First-principles data

Formula, Symmetry, Method, Theoretical minimum direct energy gap [eV], Theoretical energy gap including spin-orbit interaction [eV], Theoretical density [g/cm^3], Energy above the lowest-energy combination of other phases [meV per atom]
potassium yttrium cadmium telluride KYCdTe3, Cmcm, HSE, 2.28, 2.01, 4.87, 33